DFT results

formula & system & method & remark & bond length Al-C [Å] & shortest bond length Al-Cl [Å] & longest bond length Al-Cl [Å] & shortest bond length Al-Si (to the surface) [Å] & longest bond length Al-Si (to the surface) [Å] & shortest bond length Al-Ti (to the surface) [Å] \\
\hline
clean C54-TiSi2(001) slab & Al atom (in CH3AlCl2; bonded to C and 2 Cl, and to 2 Si and 2 Ti of the surface) of reacted AlMeCl2 (inserted into a surface bond), adsorbate coverage of 0.64 per nm² & r2SCAN+rVV10 & the thin slab distorts; the surface is metastable, as it has a lower form; other products may be lower & 2.07 & 2.32 & 2.36 & 2.59 & 2.66 & 2.77 \\